When S on W's site in free-standing monolayer WS2 (2H) under 2% biaxial compression is calculated with DFT-HSE06, the most stable charge with Fermi level in mid gap is 0.00 e, the highest stable charge is 1 e and the lowest stable charge is -1 e.